Computed values

## MnP-type NiSi (space group Pnma, orthorhombic), antisite Si on the Ni sublattice (SiNi)
RPBE results
remark: not checked against measurements
algebraically smallest eigenvalue of Pij, the elastic dipole tensor (positive if the crystal expands): 3.4 eV
P2, elastic dipole tensor eigenvalue with P1 ≤ P2 ≤ P3 (positive for expansion): 5.5 eV
largest principal value of the elastic dipole tensor (positive for lattice expansion): 9.7 eV

## gallium nitride (GaN), vacant Ga site complexed with Ga-site Sn (VGa–SnGa), in the lowest form on its migration path
PBEsol results
remark: a rival form or path lies close; not checked against measurements
minimum eigenvalue of the elastic dipole tensor P(q = -2), electron chemical potential at the VBM (positive for a defect that expands the host): 8.2 eV
middle eigenvalue of the elastic dipole tensor, charge state -2, EF at the valence band maximum (positive for lattice expansion): 9.1 eV
largest principal elastic dipole component, q = -2, Fermi level referenced to and set at the VBM (positive sign for lattice dilation): 12.8 eV

## tetragonal GeO₂, vacant Ge site complexed with O-site F (VGe–FO), in its lowest form at each charge
HSEsol results
remark: the supercell may bias an open shell's anisotropy; not checked against measurements
minimum eigenvalue of the elastic dipole tensor P(q = -2), electron chemical potential at the VBM (positive for a defect that expands the host): 0.9 eV
middle eigenvalue of the elastic dipole tensor, charge state -2, EF at the valence band maximum (positive for lattice expansion): 9.0 eV
largest principal elastic dipole component, q = -2, Fermi level referenced to and set at the VBM (positive sign for lattice dilation): 14.5 eV

## orthorhombic hafnium oxide (HfO₂) (space group Pca2₁, orthorhombic), Hf-site W (WHf), in its lowest form at each charge
r²SCAN results
remark: the supercell may bias an open shell's anisotropy; not checked against measurements
minimum eigenvalue of the elastic dipole tensor P(q = +1), electron chemical potential at the VBM (positive for a defect that expands the host): -8.0 eV
middle eigenvalue of the elastic dipole tensor, charge state +1, EF at the valence band maximum (positive for lattice expansion): -6.3 eV
largest principal elastic dipole component, q = +1, Fermi level referenced to and set at the VBM (positive sign for lattice dilation): -3.3 eV